Simulation summary

Sc8RhPt2 [C2/m] by r²SCAN -> permittivity at 633 nm (ε1) 0.20, permittivity at 633 nm (ε2) 17
ErLi$_3$Sb$_2$ [No. 164] by r²SCAN -> permittivity at 633 nm (ε1) 15, permittivity at 633 nm (ε2) 16
In$_5$Pt [No. 140] by r²SCAN -> permittivity at 633 nm (ε1) -21, permittivity at 633 nm (ε2) 41
Zn$_5$Rh [No. 71] by r²SCAN -> permittivity at 633 nm (ε1) 7.3, permittivity at 633 nm (ε2) 16
Ni$_2$P [No. 225] by r²SCAN -> permittivity at 633 nm (ε1) -3.4, permittivity at 633 nm (ε2) 8.4
NiV$_3$ [No. 223] by r²SCAN -> permittivity at 633 nm (ε1) -14, permittivity at 633 nm (ε2) 41
Ga$_2$HfGe [No. 139] by r²SCAN -> permittivity at 633 nm (ε1) -0.21, permittivity at 633 nm (ε2) 36
Sn$_3$InNi$_4$Ca$_2$ [No. 115] by r²SCAN -> permittivity at 633 nm (ε1) -6.8, permittivity at 633 nm (ε2) 14
La4MgIn3 [I4/mmm] by r²SCAN -> permittivity at 633 nm (ε1) -0.66, permittivity at 633 nm (ε2) 21
Rh$_2$YSi [No. 63] by r²SCAN -> permittivity at 633 nm (ε1) -1.8, permittivity at 633 nm (ε2) 25
In$_5$Pd$_6$Sc [No. 65] by r²SCAN -> permittivity at 633 nm (ε1) -3.8, permittivity at 633 nm (ε2) 13
AlPd$_2$Y [No. 166] by r²SCAN -> permittivity at 633 nm (ε1) -3.5, permittivity at 633 nm (ε2) 9.5